First-principles data

formula  case  functional  remark  result
dimerized Si(100) (2×1) with a monolayer of H, one on each dimer atom  Al atom (bonded to H and 3 Cl) of intact adsorbed AlCl3, coverage 0.85 × 10¹⁴ cm⁻²  r2SCAN on r2SCAN+rVV10 geometries  -  Bader charge on Al in the ground state 2.36 e; QTAIM charge of Al in the presence of the core hole, including the hole's charge 2.45 e; increase in the adsorbate's Bader electron population with the core hole (an overestimate of the charge transfer) 0.21
otherwise clean Si0.5Ge0.5(001)-2×1, strained to the lattice of Si (−2.0%)  reaction SiH2Cl* → SiHCl* + H* (decomposition of an adsorbed fragment; the group's H moves to a surface Si atom that is two bonds from its site, and its Si atom bonds to a surface Ge atom that is two bonds from its site) at the two atoms of one dimer (Si-SiH2Cl and Si-Cl), 2.36 nm² cell  r2SCAN+rVV10  this method missed its lab check on barriers; a state with two lone dangling bonds may have a lower, spin-polarized form; one random arrangement of the alloy; the saddle may be that of another motion  activation energy 0.75 eV; reverse barrier 1.14 eV